formula	space group	theory	result	lab value
KSc9Zr4O2	P-6m2	r2SCAN	largest {hkl} Wulff area fraction 70 %; Wulff shape elongation 1; energy of formation of a 5 nm nanocrystal -0.576 eV per atom	-
Bi3Sb5O12	I-43m	HSE06	theoretical band gap Eg 3.8 eV	-
mercury monoxide	Pnma	HSE06	theoretical band gap Eg 2.9 eV	band gap = 2.19 eV (photoconductivity)
CaO9Sr3Ta2	P21/c	r2SCAN	total magnetic moment per atom 0.0 μB per atom	-